First-principles data

r²SCAN predicts that SrTiSi2O7 in Cmcm has a formation energy of -3.2 eV/atom.
r²SCAN+rVV10 gives Ba2Ca2P2Te in R-3m a formation energy of -1.6 eV/atom.